Computed values

compound	symmetry	system	method	remark	result
complex of one oxygen vacancy and 2 hydrogen atoms near the interface of HfO2 on GaN(0001)	-	0.8 Å into amorphous HfO2 from interface 1 (Ga face, (0001), of GaN)	hybrid DFT (HSE06)	one site in one model; includes a wider rearrangement of the stack; not checked against measurements	binding energy (positive if bound) relative to 2 separate atoms of interstitial H 4.6 Å into the amorphous HfO2 (Fermi level at the CBM of GaN) 0.25 eV
β-Si3N4(0001) with surface densities of 6.0 nm⁻² for OH and 6.0 nm⁻² for NH	-	gain peak (mostly the N-H stretch of hydrogen-bonded NH bonded to two Si) in the infrared difference spectrum (after less before, reacting groups only, field normal to the surface, 20 cm-1 line width) of the step O-H* + Hf(NMe2)4 → O-Hf(NMe2)3* + HNMe2, simulation cell of 1.5 nm²	r²SCAN+rVV10	such values missed their lab check in r2SCAN+rVV10; the product may have lower forms	harmonic vibrational wavenumber ν̃ 3528 cm-1
HfZrO4	Pc, #7	substitutional gallium on the hafnium site paired with substitutional aluminum on the zirconium site, -2 charge state, polar o-phase, Hf and Zr ordered on alternate (001) planes	DFT (r2SCAN)	-	Bader partial charge q on one oxygen atom lying 0.9 Å from the defect center -1.43 e; Bader partial charge q on one oxygen atom lying 1.9 Å from the defect center -1.39 e; Bader partial charge q on one oxygen atom lying 2.4 Å from the defect center -1.31 e; Bader partial charge q on one oxygen atom lying 2.6 Å from the defect center -1.33 e; Bader partial charge q on one oxygen atom lying 2.7 Å from the defect center -1.42 e; q_Bader(O) for one atom 2.9 Å from the defect center (lower of 2 distinct values at this distance) -1.42 e
gaseous WF(NH2)	-	name: amidofluorotungsten	binary-encounter-Bethe (BEB) theory on G0W0 levels//ωB97X-D3(BJ)	not checked against measurements; a ground state's spin is unsure	total ionization cross section at an incident electron energy of 50 eV 9.81 Å²; total ionization cross section at an incident electron energy of 70 eV 10.2 Å²; total ionization cross section at an incident electron energy of 100 eV 9.92 Å²; total ionization cross section at an incident electron energy of 200 eV 7.99 Å²; total ionization cross section at an incident electron energy of 500 eV 4.79 Å²; total ionization cross section at an incident electron energy of 1000 eV 2.94 Å²
aqueous cleavage of the Si-C bond of SiF3-CH2SiH3 (a cluster model of SiC or SiCO) by F⁻ with NH4⁺	-	with 3 extra water molecules treated explicitly, 1 mol L⁻¹ preassembled etchant, via an associative pathway	LC-ωPBE-D3(BJ)/SMD//B3LYP-D4	this method missed its lab check; the change with temperature is unreliable	base-10 logarithm of the per-bond Eyring rate in s⁻¹ at 80 °C and a pre-associated etchant concentration of 1 mol L⁻¹ -6.2
hexagonal La2O3	P-3m1, #164	substitutional nitrogen on the oxygen site, charge state +4, 4-coordinated O site, C1 but close to Cs symmetry	HSE06 at r²SCAN's lattice	-	average N–O bond length over 2 bonds to the defect N 1.348 angstrom
amorphous In-Zn oxide (In:Zn = 2:1)	-	In atom (neighbours O at 2.07, 2.11, 2.21 and 2.24 Å; H at 1.75 Å; nearest metal Zn at 3.25 Å; 1.75 Å from the defect) at an O vacancy holding two H (charge 0; as two H on metals; the missing O was bonded to 4 In; nearest metals In at 2.1 Å, In at 2.3 Å, In at 2.4 Å, In at 2.8 Å and Zn at 3.7 Å)	HSE06 on r²SCAN geometries	such values missed their lab check, which had only other elements; a learned potential made the glass	¹¹⁵In C_Q -222 MHz; asymmetry ηQ of the quadrupole coupling tensor 0.79
V_O + Cl near the Al2O3/In0.5Ga0.5As(001) interface with cation termination	-	interface 1 (cation-terminated upper (001) face of In0.5Ga0.5As under Al2O3), 0.1 Å into In0.5Ga0.5As	hybrid DFT (HSE06)	one site in one model; its depth differs with its charge	total spin magnetic moment (q = 0) 1 μ_B; d_min of the Cl atom (bond to In, q = 0) 2.617 angstrom; q_IAO(Cl), charge state 0 -0.35 e; largest atomic Hirshfeld spin population, on In, charge state 0 0.21 μ_B
amorphous oxide with a metal composition of In:Ga:Zn = 2:1:2	-	O atom (neighbours Zn at 1.86 Å (which has 4 O), Zn at 1.89 Å (4 O), In at 2.10 Å (6 O)), melt-quench model no. 6, without defects, 1 eV smearing, energy calibration from the experimental ZnO peak position	r²SCAN with half a core hole	such values missed their lab check; a learned potential made the glass	oxygen K-edge photoabsorption onset (defined by σ reaching 0.25 Mb) 531.26 eV; centroid energy of the O K-edge absorption spectrum between 528 and 548 eV 538.84 eV; photon energy of the 1st of 3 absorption maxima at the oxygen K edge 533.7 eV; energy of the 2nd of 3 maxima in the oxygen K-edge X-ray absorption spectrum 538.3 eV; energy of the 3rd of 3 peaks in the O K-edge XAS spectrum 546.8 eV
aqueous cleavage of the Ge-O bond of Ge(GeH3)(OH)2-OGeH3 (a cluster model of germanium's native oxide) by HF with H3O⁺	-	with 3 extra water molecules treated explicitly, 1 mol L⁻¹ preassembled etchant, via an associative pathway	r²SCAN-D4/SMD//B3LYP-D4	this method missed its lab check	relative Gibbs energy of the post-reaction complex (25 °C, separated reactants as zero) 0.0 kJ mol⁻¹
germanium–germanium bond cleavage of Ge(OGeH3)(GeH3)2–GeH3 by OH⁻ in water, modelling germanium under its native oxide	-	direct mechanism with no adduct intermediate, 3 additional explicit waters, etchant concentration 1 mol/L	ωB97M-V/C-PCM//B3LYP-D4	this method missed its lab check	Gibbs free energy of the reactant complex relative to the separated reactants at 25 °C 40.1 kJ mol⁻¹; Gibbs energy ΔG of transition state 2 (transfer of hydrogen) relative to the infinitely separated reactants at 25 °C 76.1 kJ mol⁻¹; relative Gibbs energy of the post-reaction complex (25 °C, separated reactants as zero) 17.2 kJ mol⁻¹
amorphous GaF3	-	reaction Ga(PMe3)2* + 3 F* → Ga vacancy + GaF3(PMe3)2(g) at a top Ga atom (originally bonded to 5 F), cell area 1.39 nm²	rev-vdW-DF2//r²SCAN+rVV10	not checked against measurements; one site of one small amorphous model	energy to desorb the etch product 3.53 eV
NbC	Fm-3m	Pt on C's site	optB86b-vdW on r²SCAN geometries	not checked against measurements	heat of solution of platinum (references: bulk Pt, diamond-phase carbon) 3.31 eV
interstitial In near the interface of amorphous Al2O3 on amorphous InGaZn4O7	-	0.7 Å into the amorphous InGaZn4O7 from interface 2, bonded to 5 O at charge +3, bonded to 5 O at charge +1	hybrid DFT (HSE06)	one site in one model; one charge is only metastable; the glass itself may hold the carrier; includes a wider rearrangement of the stack; the defect moves or rebonds away from this site; this method missed its lab check	(+2/+1) charge transition level above the a-InGaZn4O7 VBM 2.57 eV; trap depth below the conduction band of amorphous InGaZn4O7, +2/+1 transition -0.09 eV; (+2/+1) charge transition level above the a-Al2O3 VBM 2.69 eV; trap depth below the conduction band of amorphous Al2O3, +2/+1 transition 2.75 eV
bare Cu(110)	-	band of the antisymmetric deformation of CH3 bonded to Si (mixed with the umbrella of CH3 bonded to N; 6 modes per cell) at the reacting site after the step SiMe3(NMe2) → SiMe3* + NMe2*, 1.1 nm² cell	r²SCAN+rVV10	such values missed their lab check in r2SCAN+rVV10; the product may have lower forms	ν̃_harm of the band's lowest-wavenumber component 1413 cm-1; maximum harmonic wavenumber among the band's modes 1443 cm-1
gas-phase dissociative electron attachment e⁻ + PtCpMe3 → PtCpMe2⁻ + CH3	-	-	r²SCAN-D4//ωB97X-D3(BJ)	not checked against measurements	thermochemical threshold Eth(0 K) 0.52 eV
monoclinic HfO2(001) bearing 7.6 bridging OH per nm² (hydroxylated)	-	reaction O-H* + O-Zr(NMe2)3* → (O)2Zr(NMe2)2* + HNMe2 (later ligand exchange; following O-H* + Zr(NMe2)4 → O-Zr(NMe2)3* + HNMe2; the grafted Zr is bonded to two O and one OH of the surface), simulation cell of area 1.06 nm²	r²SCAN+rVV10	charges from the smooth valence density	q_Bader(reacting O) at the TS -1.35 e; q_Bader(reacting H) at the TS 0.60 e; q_Bader(reacting Zr) at the TS 2.53 e; q_Bader(reacting N) at the TS -1.30 e
surface-hydroxylated bixbyite-structured In2O3(111) bearing 3.4 bridge-bonded OH per nm²	-	C atom (in C3H9Si; bonded to 3 H and Si; one of 3 alike) of reacted SiMe3Cl (split into C3H9Si (on O) and Cl (on In)), coverage = 0.56/nm2	r²SCAN+rVV10	other products may be lower	length of the C–H bond 1.09 angstrom; length of the C–Si bond 1.87 angstrom; vertical offset Δz from the highest non-H atom of the pre-adsorption surface 2.4 angstrom
wurtzite AlN	P63mc	Ga on Al's site next to interstitial H, charge 0, spin 1/2, about Cs symmetry	r²SCAN on HSE06 geometries	this charge is never the stable one	total spin population on the Al atoms 0.07 electrons; total spin population on the Ga atoms 0.00 electrons; total spin population on the H atoms 0.53 electrons; total spin population on the N atoms 0.40 electrons
tetragonal SrTiO3(001) (TiO2 termination), clean at the outset, carrying 7.4 adsorbed HF per nm²	-	reaction HF(g) → HF(surface, split or whole), cell area 1.21 nm²	RPBE//r²SCAN+rVV10	not checked against measurements; a rebuilt layer, which a real surface needn't reach	coverage-averaged reaction energy, 0 → this coverage -1.30 eV; mean reaction energy between 5.0 nm⁻² and this coverage -1.02 eV
SiO2(101) (α-cristobalite, 4.9 single silanols/nm²)	-	band of the Si-O stretch of OH bonded to Si (mixed with the motion of the slab's own bonds; bend of OH bonded to Si; the higher in wavenumber of 2 such; 6 modes per cell) at the reacting site before the step O-MoOCl3* + H2O → O-MoOCl2(OH)* + HCl (earlier: MoOCl4 binds at O-H and loses Cl as HCl), simulation cell of 1.6 nm²	rev-vdW-DF2	such values missed their lab check in r2SCAN+rVV10	intensity-weighted mean harmonic frequency 946 cm-1
amorphous In-Ga-Zn oxide (In:Ga:Zn = 1:3:2)	-	metal atom (of those within 4 Å) whose 1s level changes most at an O vacancy (charge +2)	r²SCAN ΔSCF	not checked against measurements; a learned potential made the glass; without the cell's charged background, about 0.2 eV higher per unit of positive charge; some sites include a lasting rearrangement of the glass	average Zn 2p chemical shift at 13 zinc sites from the mean zinc binding energy in the defect-free film 0.32 eV; lower end of the range of Zn 2p binding-energy shifts ΔEb at 13 Zn sites (zero at the Zn mean of the film without defects) -0.57 eV; Zn 2p core-level shift (CLS) from the mean Zn 2p BE of the defect-free film, maximum across the 13 sites that are Zn 1.22 eV; ΔEB(Zn 2p) relative to the Zn average in the defect-free film (mean of the 4 sites coordinated to 3 O) 0.79 eV; ΔEB(Zn 2p) relative to the Zn average in the defect-free film (mean of the 7 sites coordinated to 4 O) 0.04 eV
wurtzite BeO	P63mc, #186	oxygen vacancy, spin state with total moment 1 μB for defect charge +1 and 0 μB for defect charge 0	DD-r²SCAN	such values missed their lab check	PL band width W(0 K) for electron capture by the +1 state 0.93 eV; emission linewidth at 0 K for hole capture by the 0 charge state 1.00 eV
gas-phase dissociative ionization e⁻ + PdMe2(PMe3) → PdMe(PMe3) + CH3⁺ + 2 e⁻	-	-	B2GP-PLYP-D3(BJ)//ωB97X-D3(BJ)	not checked against measurements	thermochemical threshold Eth(0 K) 11.93 eV